First-principles data

Crystal; Symmetry; System; Theory; Remark; Result
CTaTiZn; R3m, rhombohedral; -; PBEsol; -; Debye temperature from elastic constants 426.3 K
Ga6Al2N5P3; Pm; Ge substituting for P (site 1 of 3), 1 in 6; r²SCAN; doubtful; substitution energy 1.69 eV
NbPbSn2Ti2Zr3; Amm2, orthorhombic; -; PBEsol; -; volume per atom 20.7 A^3/atom
InSbSn; P3m1, trigonal; (11-20) surface plane, 8.6 Å thick; PBEsol; -; surface energy 0.48 J m-2
Sr2CdSb2; Cmc21; (100) surface, 7.1 Å film; r²SCAN; -; computed bandgap 0.64 eV
Cu3S4Ti; I-42m, tetragonal; -; HSEsol; -; density of states N(E) averaged over approximately EF ± 0.4 eV 0.589 states/eV per atom
N3Nb2Ti; P-6m2, hexagonal; -; r²SCAN; -; volume per atom 10.5 A^3/atom
OsSbTe; P2_1/c, monoclinic; (010) surface plane, 9.8 Å thick; r²SCAN+SOC; doubtful: it includes the strain energy of another functional's geometry; surface energy 1.10 J m-2
CGe3Si; Cm, monoclinic; C-site P (next to 3 Ge and 1 Si), sublattice concentration 1/6; GFN1-xTB (tight binding); -; density of states N(E) averaged over approximately EF ± 0.4 eV 0.129 states/eV per atom
BaInTeO6; P312; (11-20) surface, 8.2 Å film; r²SCAN; -; "avg. NN distance rNN 2.000 Å; slab thickness d between the centres of the outermost atoms 7.594 Å; shortest interatomic distance 1.831 Å"
La6AsP2Se3; C2/m; -; r²SCAN; -; "lattice constant a 18.88 Å; b-axis lattice constant 4.305 Å; cell length c 8.674 Å"
ordered In0.8Al0.2P0.4As0.6; Cm, monoclinic; -; r²SCAN+D4+SOC; -; directional harmonic mean hole mass ⟨1/mh*⟩⁻¹ 0.141 m₀
RaCoN3; C2/m; (010) surface, 4.5 Å film; PBEsol; -; ionisation energy 2.57 eV
Ag3Hf2Ni; P4mm, tetragonal; (110) surface plane, 4.8 Å thick; r²SCAN; doubtful: it includes the strain energy of another functional's geometry; surface energy 1.44 J m-2
Cu2In; Cmcm; neutral Cu vacancy, 36-atom cell, Cu-rich; MACE-MPA-0 (machine-learned potential); -; E_f 0.36 eV
ordered Mg0.5Zn0.5Pd; I4/mmm, tetragonal; -; LDA; -; density of states N(E) averaged over approximately EF ± 0.4 eV 0.267 states/eV per atom